C2/m β-Ga<sub>2</sub>O<sub>3</sub> with 5.56% Br-for-O substitution (3.2×10²¹ dopants per cm³), periodic array of neutral dopants, site beside 3 Ga (1 of them tetrahedral), at the undoped r2SCAN lattice, no spin-orbit coupling / TASK on r2SCAN geometries (remark: not checked against measurements; forms that distort the whole host were lower; the mass is rough, as the band is strongly mixed) / band velocity renormalization v/v<sub>undoped</sub> at the Fermi surface (corrected for Brillouin-zone folding): 0.88